DFT results

Q: What does RPBE ΔSCF on r²SCAN+rVV10 geometries give for an O atom (bonded to C, and to 3 Ta of the surface) of intact adsorbed acetylacetone (enol) on clean Ta(110) surface (adsorbate coverage of 0.81 per nm²) (remark: not checked against measurements)?
A: The core-level O 1s binding-energy shift (relative to O bonded to C in gaseous Hacac, after adding the adsorbate-free surface's work function) is -0.50 eV.

Q: What does HSE06 on r²SCAN geometries give for an O atom (bonded to 2 Ga and 1 Zn; 3.64 Å from the defect) at an O vacancy holding two H (charge +2; as one H on metal and a hydroxyl; the missing O was bonded to 2 Ga and 1 Zn; nearest metals Ga at 1.5 Å, Zn at 2.4 Å, Ga at 2.5 Å, Zn at 3.1 Å and Zn at 3.3 Å) in amorphous gallium zinc oxide with an atomic Ga:Zn ratio of 1:1 (remark: such values missed their lab check; a learned potential made the glass)?
A: The nuclear quadrupole coupling constant C_Q of ¹⁷O is 4.99 MHz.

Task: estimate the DD-PBE0 on r²SCAN geometries result for an extra Ge atom in amorphous ZrO2 (Fermi level at mid-gap) (remark: not checked against measurements; a learned potential made the glass).
Answer: preferred charge state 4 e

Q: What does RPBE//rev-vdW-DF2 give for HCOOH* dissociation to CHOH* and O* on the PhEt-covered Ru(10-15) surface (1.8 PhEt/nm²) (1.69 nm² cell, PhEt: ethylbenzene) (remark: any barrier to entering the layer is left out)?
A: The saddle-point energy with respect to the gaseous reactant is 0.59 eV.

Task: estimate the transition-state theory on HSE06-D3(BJ)//r²SCAN+rVV10 with a ωB97M-V cluster correction result for the etch step (*Ge)(*GeH)GeF2 + HF(g) + HF(g) → (*Ge)GeF3 + *GeH2 + HF(g) (HF breaking the Ge-Ge chain bond, with a second HF as the proton's relay; once the site has reacted with 1 HF) on Ge(110) with a monolayer of H (one on each outermost Ge atom) (A_cell = 1.36 nm²) (remark: r2SCAN+rVV10 missed its lab check on barriers).
Answer: decadic logarithm of the barrier-crossing rate constant in s⁻¹ from the adsorbed state at 25 °C -24.6, decadic logarithm of the barrier-crossing rate constant in s⁻¹ from the adsorbed state at 250 °C -9.0 and decadic logarithm of the barrier-crossing rate constant in s⁻¹ from the adsorbed state at 600 °C -0.7

Task: estimate the PBEsol on rescaled r²SCAN geometries result for argon trapped by the silicon vacancy in zirconium disilicide (ZrSi2) (Cmcm, No. 63) (lowest inequivalent Si site, Ar next to 12 Si and 4 Zr, vacancy formation included, Ar chemical potential from Ar gas, removed Si from the pure element) (remark: not checked against measurements).
Answer: solution energy E_sol excluding zero-point energy 5.59 eV and solution energy including r2SCAN zero-point energy 5.62 eV

Task: estimate the transition-state theory with Eckart tunneling on r²SCAN-D4//ωB97X-D3(BJ) result for the gas-phase formation of Hf(CH3O)2(NH2)2 and CH3OH from Hf(CH3O)3(NH2) and NH3 by protonolysis (remark: the same calculation in ωB97M-V missed its lab check on rates).
Answer: common logarithm of the high-pressure limiting rate coefficient in cm³ molecule⁻¹ s⁻¹ at 100 °C -19.1, common logarithm of the high-pressure limiting rate coefficient in cm³ molecule⁻¹ s⁻¹ at 200 °C -17.0, common logarithm of the high-pressure limiting rate coefficient in cm³ molecule⁻¹ s⁻¹ at 300 °C -16.2 and common logarithm of the high-pressure limiting rate coefficient in cm³ molecule⁻¹ s⁻¹ at 400 °C -15.7

Task: estimate the r²SCAN with a full core hole result for an O atom (neighbours Ga at 1.92 Å (which has 4 O), Zn at 1.94 Å (4 O), Ga at 1.98 Å (5 O), In at 2.63 Å (5 O); 3.35 Å from the defect) at an O vacancy (charge 0; the missing O was bonded to 2 In and 1 Ga; nearest metals Ga at 1.4 Å, In at 1.8 Å, In at 2.3 Å, Zn at 2.7 Å and Zn at 3.4 Å) in amorphous In-Ga-Zn-O (In:Ga:Zn = 4:2:3) (remark: such values missed their lab check; a learned potential made the glass).
Answer: oxygen K-edge absorption threshold shift ΔE relative to the same atom in the absence of the defect -0.10 eV and O K-edge XAS centroid shift vs. the same atom in the defect-free structure 0.20 eV

Task: estimate the r²SCAN+rVV10 result for a Nb atom (bonded to 5 Cl, and to O of the surface) of intact adsorbed NbCl5 on Si(100)-(2×1), with one OH and one H on each dimer, and every OH on the same side of the row (coverage 0.85 per nm²) (remark: the surface is metastable, as it has a lower form).
Answer: min. Nb-Cl bond distance 2.27 angstrom, d_max(Nb–Cl) 2.39 angstrom, length of the Nb-O bond to the substrate 2.19 angstrom and height along the surface normal, measured from the adsorbate-free slab's topmost heavy atom 1.8 angstrom

Task: estimate the r2SCAN meta-GGA result for an O atom (bonded to 3 In and 1 Zn; 3.94 Å from the defect) at interstitial H (charge +1; as a hydroxyl; nearest metals Zn at 2.4 Å, In at 2.5 Å, Zn at 2.7 Å, In at 2.8 Å and Ga at 2.8 Å) in amorphous In-Ga-Zn-O (In:Ga:Zn = 3:1:2) (remark: not checked against measurements; a learned potential made the glass; without the cell's charged background, about 0.2 eV higher per unit of positive charge; with the core hole its sign may differ).
Answer: initial-state ΔBE(O 1s) vs. the O mean in the defect-free film -0.04 eV and O 1s binding energy shift without final-state effects, relative to the same atom in the absence of the defect 0.16 eV

Q: What does ωB97M-V/SMD//B3LYP-D4 give for the aqueous oxidation of the Si-Si bond of Si(OH)3-Si(SiH3)(GeH3)2 (a cluster model of SiGe) by H2O2 (3 further explicit waters, etchant at 1 mol/L, multistep oxidation) (remark: this method missed its lab check; the change with temperature is unreliable)?
A: The Δ‡G at 80 °C (greatest increase from the reactants or any preceding local minimum) is 107.6 kJ mol⁻¹ and the log₁₀(k_TST/s⁻¹) per bond (80 °C, [etchant] = 1 M) is -3.0.

Task: estimate the rev-vdW-DF2 result for gaseous ZnBr2 (derived from the crystal (space group I41/acd, 16 formula units per primitive cell)).
Answer: permanent electric dipole moment (μ) 0.00 D and lowest harmonic frequency ω_min 81 cm⁻¹

Q: What does r²SCAN-D4//ωB97X-D3(BJ) give for the pre-reaction complex of the gas-phase insertion WOF4 + SiF2 → WO(SiF3)F3 (2S+1 = 1) (remark: not checked against measurements)?
A: The H − H(separated reactants) at 298 K is -39.5 kJ mol⁻¹.

Q: What does HSE06 hybrid DFT give for Ag_{Si} in alpha-quartz silicon dioxide (charge +1, spin 1, about C1 symmetry, nucleus: Si with 4 O at 1.59 to 1.70 Å, 1.7 Å from the atom with the most spin, mean of 2 alike) (remark: a lower, rearranged state exists; may be spin-contaminated; the isotropic part lacks core polarization)?
A: The Si-29 contact hyperfine constant is 17.2 MHz and the anisotropic part b of the silicon-29 hyperfine interaction (where A∥ = a + 2b) is -0.55 MHz.

Q: What does PBEsol on HSE06 geometries give for the Zn_{Al}–Hf_{Al} center in alpha-aluminum oxide (R-3c, No. 167) (charge -1, spin 1/2, about C1 symmetry, nucleus: Hf with 6 O at 1.96 to 2.20 Å, part of the defect and with the most spin) (remark: hardly checked against measurements for such a metal; the orbital term is left out, and may be large; the isotropic part lacks core polarization)?
A: The ¹⁷⁷Hf isotropic hyperfine parameter a_iso is -10.2 MHz and the ¹⁷⁷Hf anisotropic hyperfine parameter b (A∥ = a + 2b) is -18.1 MHz.

Q: What does r²SCAN+rVV10 give for Pt(MeCp)Me3 on bare Ti(0001) (non-dissociative adsorption, θ = 0.84 nm⁻²) (remark: this method missed its lab check; partly dissociated, with a bond stretched by over 18%; the slab's magnetism is unchecked; the slab's magnetism is probably much exaggerated; at best metastable, as a reacted form is lower in r2SCAN+rVV10)?
A: The electronic adsorption energy ΔE_ads, exothermic negative is -3.30 eV.

Q: What does HSE06 hybrid DFT give for a Si dangling bond (backed by three C) with added OH near the interface of SiO2 on the polar faces of 4H-SiC (model 2) (0.8 Å into the 4H-SiC from its (0001) silicon-face interface with SiO2 (interface 1)) (remark: one site in one model; shallow levels aren't counted; a lower structure may be missing; its depth differs with its charge)?
A: The lowest-energy charge state throughout the 4H-SiC gap is 0.00 e.

Task: estimate the r²SCAN+rVV10 result for SiH3(NMe2) adsorbed on β-Si3N4(0001) with 6.0 Si-H and 6.0 NH per nm² (non-dissociative adsorption, θ = 0.67 nm⁻²).
Answer: sum of the net atomic Bader charges over the adsorbate 0.01 e and shift in the local vacuum level above the surface upon adsorption -0.16 eV

Task: estimate the r2SCAN meta-GGA result for substitutional Ru on the Al site at the Σ5(210)[001] symmetric tilt grain boundary of CsCl-type RuAl (solute coverage 0.84 atoms/nm²) (remark: not checked against measurements).
Answer: segregation energy from the same sort of site in bulk RuAl (negative if bound) at the most stable site -0.53 eV

Task: estimate the transition-state theory with Eckart tunneling on ωB97M-V//ωB97X-D3(BJ) result for the gas-phase oxidative addition Ir[MeNC(Me)NMe](CO)2 + Si2H6 → Ir[MeNC(Me)NMe](SiH3)2(CO)2 (Me-amd: N,N'-dimethylacetamidinate) (remark: this method missed its lab check on rates; may be far slower at low pressure).
Answer: common logarithm of the high-pressure limiting rate coefficient in cm³ molecule⁻¹ s⁻¹ at 100 °C -21.1, common logarithm of the high-pressure limiting rate coefficient in cm³ molecule⁻¹ s⁻¹ at 200 °C -19.9, common logarithm of the high-pressure limiting rate coefficient in cm³ molecule⁻¹ s⁻¹ at 300 °C -19.0 and common logarithm of the high-pressure limiting rate coefficient in cm³ molecule⁻¹ s⁻¹ at 400 °C -18.4

Task: estimate the PW6B95-D3(BJ)//ωB97X-D3(BJ) result for the reactant complex of the gas-phase abstraction Sc(Me-amd)Cp2 + H → Sc(CH3NC(CH2)NCH3)Cp2 + H2 (doublet; Me-amd: N,N'-dimethylacetamidinate) (remark: not checked against measurements).
Answer: H − H(separated reactants) at 298 K 0.1 kJ mol⁻¹

Q: What does r2SCAN meta-GGA give for an O atom (bonded to 3 In and 1 Zn at 1.99 to 2.18 Å) in amorphous In-Ga-Zn-O (In:Ga:Zn = 10:1:1) (melt-quench model no. 7, without defects) (remark: such values missed their lab check; a learned potential made the glass)?
A: The nuclear quadrupole coupling constant C_Q of ¹⁷O is 1.51 MHz and the quadrupole asymmetry parameter η is 0.47.

Task: estimate the r²SCAN ΔSCF on r²SCAN+rVV10 geometries result for a C atom (bonded to H and 2 O) of intact adsorbed HCOOH on clean In0.5Ga0.5As(110) surface (adsorbate coverage of 0.69 per nm²) (remark: its lab check passed, but had no case like this; the alloy is an ordered stand-in; less sure, as electrons probably drifted into a level that the hole pulls down).
Answer: C 1s BE (vs. E_vac of the adsorbate-free surface, one-point calibration to experiment) 293.30 eV

Q: What does rev-vdW-DF2//r²SCAN+rVV10 give for the reaction 1/2 Cl2(g) → Cl(surface) on ZrN(100) surface carrying 1.2 adsorbed chlorine atoms per nm², with no adsorbates beforehand (0.84 nm² slab cell) (remark: not checked against measurements)?
A: The avg. reaction energy, zero to current coverage is -3.15 eV.

Task: estimate the r²SCAN with HSE06 band edges result for interstitial Ag in tetragonal BaTiO3 (P4mm) (remark: the perfect host is probably unstable at 0 K; a lower state may be missing).
Answer: zero-phonon line energy E_ZPL for capture of an electron by the defect with charge +3 1.78 eV, relaxation energy E_rel (electron capture, initial charge +3) 1.13 eV, ⟨ħω⟩ (e⁻ capture, initial q = +3) 76 meV, Huang–Rhys factor S (lower bound, electron capture, q = +3) 14.9 and classical ΔEb for nonradiative electron capture at charge +3 0.10 eV

Q: What does ωB97M-V//ωB97X-D3(BJ) give for the gas-phase dissociative electron attachment e⁻ + ScCl3(PMe3) → ScCl3⁻ + PMe3 (remark: not checked against measurements)?
A: The thermochemical reaction threshold ΔE(0 K) is -0.38 eV.

Q: What does HSE06-D3(BJ)//r²SCAN+rVV10 give for the ligand transfer O* + SiF4 → O-SiF3* + F*, which hands F to a top Mg atom (originally bonded to 5 O) on clean MgO(100) surface (1.41 nm² slab cell) (remark: not checked against measurements; includes a rearrangement of the surface)?
A: The reaction energy relative to the separated reactants is 0.04 eV.

Q: What does RPBE//r²SCAN+rVV10 give for the reaction O-H* + O-AlMe2* → (O)2AlMe* + CH4 (later ligand exchange; following O-H* + AlMe3 → O-AlMe2* + CH4; the grafted Al is bonded to one O and one OH of the surface) on hydroxylated hexagonal La2O3(0001) surface with 10.0 OH/nm² (in-plane supercell area 1.20 nm²) (remark: not checked against measurements)?
A: The overall reaction energy to separated products, best site found is -1.18 eV.

Task: estimate the r²SCAN ΔSCF on r²SCAN+rVV10 geometries result for a C atom (in C2H6Al; bonded to 3 H and Al, and to Hf of the surface) of the adsorbed product of the step O-H* + AlMe3 → O-AlMe2* + CH4 on hydroxylated m-HfO2(-111) slab with 2.3 singly coordinated and 2.3 bridge-bonded OH groups per nm² of surface (adsorbate coverage of 0.76 per nm²) (remark: not checked against measurements; the product may have lower forms).
Answer: ΔEB(C 1s) relative to gaseous Me3Al (reference C bound to 3 H and Al) -0.79 eV, initial-state C 1s CLS (ref.: C bonded to 3 H and Al in gas-phase TMA, AlMe3) 0.51 eV and final-state part of the C 1s binding-energy shift vs. C bonded to 3 H and Al in gas-phase TMA -1.30 eV

Task: estimate the HSE06 hybrid DFT result for the Zn_{Ga}–Cd_{Ga} center in wurtzite gallium(III) nitride (P63mc, No. 186) (charge -1, spin 1/2, about C1 symmetry, nucleus: N with 3 Ga at 1.92 to 1.93 Å and 1 Zn at 2.02 Å, 3.07 Å from the atom with the most spin).
Answer: isotropic ¹⁴N hfcc 11.9 MHz, ¹⁴N dipolar HFCC A_dip (A∥ = A_iso + 2A_dip) 5.94 MHz, integrated spin magnetization in the atom's Voronoi volume 0.113 electrons, l = 0 projected spin population in the atom's PAW sphere 0.006 electrons and site-projected net spin of p character (PAW sphere) 0.081 electrons

Task: estimate the HSE06 hybrid DFT result for Co_{Hf} in zircon-type hafnium orthosilicate (charge 0, spin 5/2, about Cs symmetry, nucleus: Si with 4 O at 1.58 to 1.66 Å, 3.3 Å from the atom with the most spin).
Answer: integrated spin magnetization in the atom's Voronoi volume -0.013 electrons, l = 0 projected spin population in the atom's PAW sphere -0.004 electrons, site-projected net spin of p character (PAW sphere) -0.009 electrons and d-projected spin magnetization within the atom's PAW sphere -0.004 electrons

Task: estimate the r²SCAN-D4//ωB97X-D3(BJ) result for the gas-phase ion-pair formation e⁻ + Co(CO)(NO)(py) → Co(CO)(py)⁺ + NO⁻ + e⁻ (py: pyridine) (remark: not checked against measurements).
Answer: thermochemical reaction threshold ΔE(0 K) 7.86 eV